As1 Eu1 Ge1 Ir2 [P4/nmm, No. 129] / r²SCAN / calculated density 12.29 g cm⁻³ / cohesive energy (E_coh) 5.36 eV atom⁻¹ / N(EF) 0.46 per eV per atom